Simulation summary

- reaction Ir(cod)Cp(g) + 67/2 H2O2(g) → Ir(s) + 12 CO2(g) + CO(g) + 42 H2O(g), cod: 1,5-cyclooctadiene: ωB97M-V with measured sublimation enthalpies (remark: this method missed its lab check) reaction enthalpy at 298 K -108.88 eV